Simulation summary

K2LaRuO6 (space group Fm-3m) by MACE-MPA-0 (machine-learned potential) (remark: without LO-TO splitting) → highest optical phonon frequency at Γ 741 cm⁻¹
rorisite (CaFCl), (001) biaxial strain, ε = +1.2% by PBEsol (remark: without LO-TO splitting) → highest optical phonon frequency at Γ 333 cm⁻¹
TaNbMo2 (space group No. 47), (010) biaxial strain, ε = -1% by PBEsol (remark: without LO-TO splitting) → highest optical phonon frequency at Γ 264 cm⁻¹
Lu4Pd5In (space group No. 123) by PBEsol (remark: without LO-TO splitting) → highest optical phonon frequency at Γ 150 cm⁻¹
Ti3IrCo2 (space group P-3m1) by MACE-MPA-0 (machine-learned potential) (remark: without LO-TO splitting) → highest optical phonon frequency at Γ 264 cm⁻¹
Ge2Sn2STe3 (space group Pmmm) by PET-OMAD-S (machine-learned potential) (remark: without LO-TO splitting) → highest optical phonon frequency at Γ 163 cm⁻¹
Pd6Ni (space group No. 12) by PBEsol (remark: without LO-TO splitting) → highest optical phonon frequency at Γ 223 cm⁻¹
SnHgS2 (space group No. 164) by r2SCAN (remark: without LO-TO splitting) → highest optical phonon frequency at Γ 348 cm⁻¹
TaAgGa2 (space group No. 123) by PBEsol (remark: without LO-TO splitting) → highest optical phonon frequency at Γ 214 cm⁻¹
AgPt2CoAl4 (space group No. 65) by SevenNet-l3i5 (machine-learned potential) (remark: doubtful: it relaxed to a cell whose proportions differ from the given one's by over 8%; without LO-TO splitting) → highest optical phonon frequency at Γ 320 cm⁻¹
Ca4HgPb2 (space group No. 166) by SevenNet-l3i5 (machine-learned potential) (remark: without LO-TO splitting) → highest optical phonon frequency at Γ 145 cm⁻¹
TiPdGe (space group P-6m2) by PET-OMat-S (machine-learned potential) (remark: without LO-TO splitting) → highest optical phonon frequency at Γ 244 cm⁻¹
HfTa2AlC3 (space group No. 160) by PET-OMat-S (machine-learned potential) (remark: without LO-TO splitting) → highest optical phonon frequency at Γ 648 cm⁻¹
MoTe2F (space group No. 166) by PET-OMat-S (machine-learned potential) (remark: without LO-TO splitting) → highest optical phonon frequency at Γ 209 cm⁻¹
V15Fe (space group No. 65) by PET-OMat-S (machine-learned potential) (remark: without LO-TO splitting) → highest optical phonon frequency at Γ 279 cm⁻¹
Hg4ZnSeTe4 (space group No. 119) by Stillinger-Weber (force field) (remark: without LO-TO splitting) → highest optical phonon frequency at Γ 258 cm⁻¹
Zr6GaSi (space group No. 187) by PET-OMAD-S (machine-learned potential) (remark: without LO-TO splitting) → highest optical phonon frequency at Γ 263 cm⁻¹
Pb2NbN3 (space group No. 15) by PET-MAD-S 1.6 (machine-learned potential) (remark: without LO-TO splitting) → highest optical phonon frequency at Γ 931 cm⁻¹
CaGd2NiO5 (space group No. 71) by PET-OMat-S (machine-learned potential) (remark: without LO-TO splitting) → highest optical phonon frequency at Γ 790 cm⁻¹
AgCu (space group P4/mmm) by PET-OMAD-S (machine-learned potential) (remark: without LO-TO splitting) → highest optical phonon frequency at Γ 209 cm⁻¹
InGa5BN7 (space group No. 160) by PET-OMAD-S (machine-learned potential) (remark: without LO-TO splitting) → highest optical phonon frequency at Γ 1103 cm⁻¹
TaPd2Ni (space group No. 139) by HISS (remark: without LO-TO splitting) → highest optical phonon frequency at Γ 253 cm⁻¹
Rb2CaMgAs2 (space group No. 115) by PET-OMat-S+D3(BJ) (machine-learned potential) (remark: without LO-TO splitting) → highest optical phonon frequency at Γ 251 cm⁻¹
Rb2Sb2OSe3 (space group No. 1) by MACE-MPA-0 (machine-learned potential) (remark: without LO-TO splitting) → highest optical phonon frequency at Γ 503 cm⁻¹